Simulation summary

We ran HISS on Au substituting for Si in zincblende SiGe in F-43m (ordered-alloy cell, N↑ − N↓ equivalent to 1 μB with defect charge 0 and 0 μB with defect charge -1) (remark: the spin is unsure; a lower electronic state was found; such values missed their lab check) and found that its relaxation energy (charge 0, from the geometry of charge -1) is 0.14 eV, its Huang Rhys factor (charge 0, from the geometry of charge -1) is 10, its effective phonon energy (charge 0, along the 0/-1 configuration coordinate) is 14 meV, its relaxation energy (charge -1, from the geometry of charge 0) is 0.13 eV, its Huang Rhys factor (charge -1, from the geometry of charge 0) is 9.9 and its effective phonon energy (charge -1, along the 0/-1 configuration coordinate) is 13 meV.

When a defect pair of vanadium substituting for Si and Cl substituting for C in 4H-silicon carbide (on the quasi-cubic site of C and the quasi-cubic site of Si, net spin 1 μB at charge +3 and 2 μB at charge +2) is calculated with HSE (remark: such values missed their lab check), the relaxation energy (charge +3, from the geometry of charge +2) is 0.49 eV, the Huang Rhys factor (charge +3, from the geometry of charge +2) is 10, the effective phonon energy (charge +3, along the +3/+2 configuration coordinate) is 44 meV, the relaxation energy (charge +2, from the geometry of charge +3) is 0.49 eV, the Huang Rhys factor (charge +2, from the geometry of charge +3) is 10 and the effective phonon energy (charge +2, along the +3/+2 configuration coordinate) is 43 meV.

When Ni on B's site in cubic BAs in F-43m (net spin 2 μB at charge -1 and 1 μB at charge -2) is calculated with HISS (remark: such values missed their lab check), the relaxation energy (charge -1, from the geometry of charge -2) is 0.15 eV, the Huang Rhys factor (charge -1, from the geometry of charge -2) is 7.0, the effective phonon energy (charge -1, along the -1/-2 configuration coordinate) is 21 meV, the relaxation energy (charge -2, from the geometry of charge -1) is 0.13 eV, the Huang Rhys factor (charge -2, from the geometry of charge -1) is 6.3 and the effective phonon energy (charge -2, along the -1/-2 configuration coordinate) is 20 meV.

We ran DD-r²SCAN on interstitial H in magnesium oxide (MgO) in Fm-3m (total magnetic moment 0 μB for q = +1 and 1 μB for q = 0) (remark: one charge is never the lowest (negative U); such values missed their lab check) and found that its relaxation energy (charge +1, from the geometry of charge 0) is 4.32 eV.

We ran HISS on B substituting for Be in wurtzite beryllium oxide in P63mc (total magnetic moment 0 μB for q = -1 and 1 μB for q = -2) (remark: it has rearranged away from the named sites; one charge is never the lowest (negative U); from an extrapolated curve; such values missed their lab check) and found that its relaxation energy (charge -2, from the geometry of charge -1) is 4.34 eV.

When a vacancy on the Ca sublattice in calcium fluoride (CaF2) in Fm-3m (total magnetic moment 1 μB for q = +1 and 0 μB for q = 0) is calculated with r²SCAN (remark: a lower electronic state was found; from an extrapolated curve; such values missed their lab check), the relaxation energy (charge +1, from the geometry of charge 0) is 1.34 eV.

We ran HSE on the Ge–C complex (Ge_{Si}–C_{Si}) in α-quartz silica (total magnetic moment 1 μB for q = +1 and 0 μB for q = 0) (remark: from an extrapolated curve; such values missed their lab check) and found that its relaxation energy (charge +1, from the geometry of charge 0) is 2.11 eV.

We ran DD-r²SCAN on Tc substituting for Ti in rutile titanium dioxide (total magnetic moment 2 μB for q = -1 and 3 μB for q = -2) (remark: depends on the cell's size; from an extrapolated curve; such values missed their lab check) and found that its relaxation energy (charge -2, from the geometry of charge -1) is 0.72 eV and its Huang Rhys factor (charge -2, from the geometry of charge -1) is 17.

When a substitutional Zr impurity in carbon (C) in Fd-3m (total magnetic moment 0 μB for q = 0 and 1 μB for q = -1) is calculated with r²SCAN (remark: such values missed their lab check), the relaxation energy (charge 0, from the geometry of charge -1) is 0.09 eV, the Huang Rhys factor (charge 0, from the geometry of charge -1) is 3.6, the effective phonon energy (charge 0, along the 0/-1 configuration coordinate) is 26 meV and the effective phonon energy (charge -1, along the 0/-1 configuration coordinate) is 23 meV.

We ran HISS on the In–Al complex (In_{Si}–Al_{Si}) in diamond cubic silicon (total magnetic moment 0 μB for q = 0 and 1 μB for q = -1) (remark: such values missed their lab check) and found that its relaxation energy (charge 0, from the geometry of charge -1) is 0.24 eV, its Huang Rhys factor (charge 0, from the geometry of charge -1) is 13, its effective phonon energy (charge 0, along the 0/-1 configuration coordinate) is 19 meV, its relaxation energy (charge -1, from the geometry of charge 0) is 0.31 eV, its Huang Rhys factor (charge -1, from the geometry of charge 0) is 12 and its effective phonon energy (charge -1, along the 0/-1 configuration coordinate) is 26 meV.

When B on Ga's site next to a vacancy of As in zinc-blende GaAs in F-43m (net spin 1 μB at charge 0 and 0 μB at charge -1, in a metastable form at charge 0) is calculated with HISS (remark: the same atoms are lower as another defect; a lower electronic state was found; the pair isn't bound at some charges; such values missed their lab check), the relaxation energy (charge 0, from the geometry of charge -1) is 0.55 eV and the relaxation energy (charge -1, from the geometry of charge 0) is 0.57 eV.

When W on Hf's site in HfO2 in Pca21 (net spin 1 μB at charge -5 and 0 μB at charge -6) is calculated with DD-r²SCAN (remark: one charge is never the lowest (negative U); the same atoms are lower as another defect; an unsure charge correction; such values missed their lab check), the relaxation energy (charge -5, from the geometry of charge -6) is 1.18 eV, the Huang Rhys factor (charge -5, from the geometry of charge -6) is 58, the effective phonon energy (charge -5, along the -5/-6 configuration coordinate) is 16 meV, the relaxation energy (charge -6, from the geometry of charge -5) is 1.18 eV, the Huang Rhys factor (charge -6, from the geometry of charge -5) is 42 and the effective phonon energy (charge -6, along the -5/-6 configuration coordinate) is 23 meV.

When the H–Si complex (H_{i}–Si_{Al}) in α-aluminum oxide in R-3c (spin state with total moment 1 μB for defect charge -1 and 0 μB for defect charge -2, metastable form of the defect at charge -1) is calculated with DD-r²SCAN (remark: it has rearranged away from the named sites; such values missed their lab check), the relaxation energy (charge -1, from the geometry of charge -2) is 2.31 eV, the Huang Rhys factor (charge -1, from the geometry of charge -2) is 37, the effective phonon energy (charge -1, along the -1/-2 configuration coordinate) is 58 meV, the relaxation energy (charge -2, from the geometry of charge -1) is 2.29 eV, the Huang Rhys factor (charge -2, from the geometry of charge -1) is 33 and the effective phonon energy (charge -2, along the -1/-2 configuration coordinate) is 64 meV.

We ran HSE on Nb substituting for Cd in zincblende cadmium telluride in F-43m (total magnetic moment 1 μB for q = +2 and 2 μB for q = +1) (remark: such values missed their lab check) and found that its relaxation energy (charge +2, from the geometry of charge +1) is 0.26 eV, its Huang Rhys factor (charge +2, from the geometry of charge +1) is 18, its effective phonon energy (charge +2, along the +2/+1 configuration coordinate) is 14 meV, its relaxation energy (charge +1, from the geometry of charge +2) is 0.28 eV, its Huang Rhys factor (charge +1, from the geometry of charge +2) is 18 and its effective phonon energy (charge +1, along the +2/+1 configuration coordinate) is 15 meV.

When the F–P complex (F_{i}–P_{N}) in wurtzite gallium nitride (spin state with total moment 0 μB for defect charge +3 and 1 μB for defect charge +2, metastable form of the defect at charge +3) is calculated with DD-r²SCAN (remark: it has rearranged away from the named sites; one charge is never the lowest (negative U); such values missed their lab check), the relaxation energy (charge +3, from the geometry of charge +2) is 0.55 eV, the Huang Rhys factor (charge +3, from the geometry of charge +2) is 21, the effective phonon energy (charge +3, along the +3/+2 configuration coordinate) is 21 meV, the relaxation energy (charge +2, from the geometry of charge +3) is 0.71 eV, the Huang Rhys factor (charge +2, from the geometry of charge +3) is 24 and the effective phonon energy (charge +2, along the +3/+2 configuration coordinate) is 25 meV.

We ran HSE on the vacancy–B complex (V_{N}–B_{Al}) in 2H-aluminum nitride (spin state with total moment 1 μB for defect charge -2 and 0 μB for defect charge -3, metastable form of the defect at charge -2) (remark: it has rearranged away from the named sites; one charge is never the lowest (negative U); the same atoms are lower as another defect; such values missed their lab check) and found that its relaxation energy (charge -2, from the geometry of charge -3) is 0.91 eV, its Huang Rhys factor (charge -2, from the geometry of charge -3) is 20, its effective phonon energy (charge -2, along the -2/-3 configuration coordinate) is 39 meV, its relaxation energy (charge -3, from the geometry of charge -2) is 0.93 eV, its Huang Rhys factor (charge -3, from the geometry of charge -2) is 19 and its effective phonon energy (charge -3, along the -2/-3 configuration coordinate) is 42 meV.

When the vacancy–Sn complex (V_{In}–Sn_{Ga}) in IGZO (InGaZnO4) in P2/m (cation-ordered structure, In site coordinated by 6 O, average distance 2.19 Å, total magnetic moment 2 μB for q = +2 and 1 μB for q = +1) is calculated with DD-r²SCAN (remark: the same atoms are lower as another defect; such values missed their lab check), the relaxation energy (charge +2, from the geometry of charge +1) is 1.17 eV, the Huang Rhys factor (charge +2, from the geometry of charge +1) is 37, the effective phonon energy (charge +2, along the +2/+1 configuration coordinate) is 28 meV, the relaxation energy (charge +1, from the geometry of charge +2) is 1.28 eV, the Huang Rhys factor (charge +1, from the geometry of charge +2) is 35 and the effective phonon energy (charge +1, along the +2/+1 configuration coordinate) is 32 meV.

We ran HISS on the C–C complex (C_{Si}–C_{Si}) in beta-silicon nitride in P63/m (spin state with total moment 1 μB for defect charge -1 and 0 μB for defect charge -2, metastable form of the defect at charge -2) (remark: one charge is never the lowest (negative U); such values missed their lab check) and found that its relaxation energy (charge -1, from the geometry of charge -2) is 1.20 eV, its Huang Rhys factor (charge -1, from the geometry of charge -2) is 19, its effective phonon energy (charge -1, along the -1/-2 configuration coordinate) is 57 meV, its relaxation energy (charge -2, from the geometry of charge -1) is 0.82 eV, its Huang Rhys factor (charge -2, from the geometry of charge -1) is 12 and its effective phonon energy (charge -2, along the -1/-2 configuration coordinate) is 57 meV.

When a vacancy on the Sn sublattice in rutile tin dioxide (spin state with total moment 0 μB for defect charge 0 and 1 μB for defect charge -1, metastable form of the defect at charge 0) is calculated with r²SCAN (remark: the same atoms are lower as another defect; a lower electronic state was found; such values missed their lab check), the relaxation energy (charge 0, from the geometry of charge -1) is 0.79 eV.

When the vacancy–F complex (V_{Ga}–F_{O}) in monoclinic gallium(III) oxide (mean bond lengths 1.84 Å to the 4 O neighbours of the Ga site and 1.91 Å to the 3 Ga neighbours of the O site, net magnetization 3 μB at charge +1 and 2 μB at charge 0, metastable configuration of charge +1) is calculated with r²SCAN (remark: one charge would lose its carrier to a band; from an extrapolated curve; such values missed their lab check), the relaxation energy (charge +1, from the geometry of charge 0) is 0.54 eV and the Huang Rhys factor (charge +1, from the geometry of charge 0) is 14.

We ran r²SCAN on interstitial C in monoclinic zirconium dioxide in P21/c (total magnetic moment 0 μB for q = +2 and 1 μB for q = +1) (remark: one charge is never the lowest (negative U); such values missed their lab check) and found that its relaxation energy (charge +2, from the geometry of charge +1) is 1.51 eV, its Huang Rhys factor (charge +2, from the geometry of charge +1) is 30, its effective phonon energy (charge +2, along the +2/+1 configuration coordinate) is 46 meV, its relaxation energy (charge +1, from the geometry of charge +2) is 1.11 eV, its Huang Rhys factor (charge +1, from the geometry of charge +2) is 21 and its effective phonon energy (charge +1, along the +2/+1 configuration coordinate) is 46 meV.

When Cu on Ti's site in tetragonal SrTiO3 in I4/mcm (net spin 2 μB at charge -1 and 1 μB at charge -2) is calculated with r²SCAN (remark: depends on the cell's size; may include a distortion of the host itself; such values missed their lab check), the relaxation energy (charge -1, from the geometry of charge -2) is 0.80 eV, the Huang Rhys factor (charge -1, from the geometry of charge -2) is 30, the effective phonon energy (charge -1, along the -1/-2 configuration coordinate) is 19 meV, the relaxation energy (charge -2, from the geometry of charge -1) is 0.84 eV, the Huang Rhys factor (charge -2, from the geometry of charge -1) is 30 and the effective phonon energy (charge -2, along the -1/-2 configuration coordinate) is 20 meV.

We ran HSE on an O self-interstitial in bixbyite yttria (total magnetic moment 0 μB for q = +2 and 1 μB for q = +1) (remark: such values missed their lab check) and found that its relaxation energy (charge +1, from the geometry of charge +2) is 4.40 eV.

We ran r²SCAN on B on Ge's site next to N on Ge's site in diamond-cubic Ge in Fd-3m (net spin 2 μB at charge -2 and 1 μB at charge -3) (remark: one charge is never the lowest (negative U); the spin is unsure; a lower electronic state was found; it has rearranged away from the named sites; the pair isn't bound at some charges; one charge would lose its carrier to a band; such values missed their lab check) and found that its relaxation energy (charge -2, from the geometry of charge -3) is 0.07 eV, its Huang Rhys factor (charge -2, from the geometry of charge -3) is 5.5, its effective phonon energy (charge -2, along the -2/-3 configuration coordinate) is 13 meV, its effective phonon energy (charge -3, along the -2/-3 configuration coordinate) is 13 meV and its emission width at 0 K (hole capture at charge -3) is 0.06 eV.